1. cubic AgTaO3: DFT (PBE) calculated band gap 1.77 eV
2. Cs2IBr (space group Fm-3m), +1.6% biaxial strain in the (001) plane: DFT (PBE) lowest optical phonon at the zone centre (negative if imaginary) 39.93 cm⁻¹